[WC] orthorhombic Ta5Si3 [No. 69], In atom occupying a Ta lattice site (11-fold site), 1 in 20: density of states within about 0.4 eV of the Fermi energy = 0.362 states/eV per atom
[r2SCAN+D3(BJ)] AgAl6 [R-3m]: density of states within about 0.4 eV of the Fermi energy = 0.310 states/eV per atom
[BEEF-vdW] orthorhombic Ca2Pt3NiGe4 [No. 21], Pb atom occupying a Ge lattice site (site 2 of 3), 1 in 12: density of states within about 0.4 eV of the Fermi energy = 0.524 states/eV per atom
[GGA-PBEsol] monoclinic Sc4SbTe4 [No. 12]: density of states within about 0.4 eV of the Fermi energy = 0.334 states/eV per atom
[HSE06] rhombohedral Mo2AlC [No. 160]: density of states within about 0.4 eV of the Fermi energy = 0.405 states/eV per atom
[vdW-DF2] Ti4Mn16Al3Ga [P-43m]: density of states within about 0.4 eV of the Fermi energy = 1.272 states/eV per atom
[AM05] tetragonal Sr3Ti2O6 [No. 139]: density of states within about 0.4 eV of the Fermi energy = 0.370 states/eV per atom
[LDA (VWN)] hexagonal Mg3AlB8 [No. 191], neutral Mg-on-Al antisite defect, 48-atom cell: density of states within about 0.4 eV of the Fermi energy = 0.204 states/eV per atom
[MS1] Mg3Ag3Sn [P63/m], neutral Sn vacancy, 28-atom cell: density of states within about 0.4 eV of the Fermi energy = 0.323 states/eV per atom
[LDA] Ti5Ir3 [P4/mmm], Ru substituting for Ir (site 2 of 2), 1 in 12: density of states within about 0.4 eV of the Fermi energy = 0.717 states/eV per atom
[HSE06] SrPd4Bi2 [I4/mcm], neutral Pd-on-Bi antisite, 28-atom cell: density of states within about 0.4 eV of the Fermi energy = 0.392 states/eV per atom
[GGA-PBEsol] hexagonal Hf2CoAl3 [No. 194], neutral B at an interstitial site, 36-atom cell: density of states within about 0.4 eV of the Fermi energy = 0.802 states/eV per atom, M_tot per cell = 0.000 μB, maximum atom-resolved spin moment = 0.000 μB
[r²SCAN] hexagonal UReB3 [No. 194], Hf atom occupying a U lattice site, 1 in 6: density of states within about 0.4 eV of the Fermi energy = 0.502 states/eV per atom
[LDA] monoclinic MgSc2CSn [No. 10]: density of states within about 0.4 eV of the Fermi energy = 0.218 states/eV per atom
[rev-vdW-DF2] tetragonal TiPt8 [No. 139], Ge atom occupying a Pt lattice site (next to 11 Pt and 1 Ti), 6.25% Ge: density of states within about 0.4 eV of the Fermi energy = 0.707 states/eV per atom
[GGA-PBEsol] tetragonal PtNiSi [No. 129], Ge atom occupying a Si lattice site, 1 in 8: density of states within about 0.4 eV of the Fermi energy = 0.186 states/eV per atom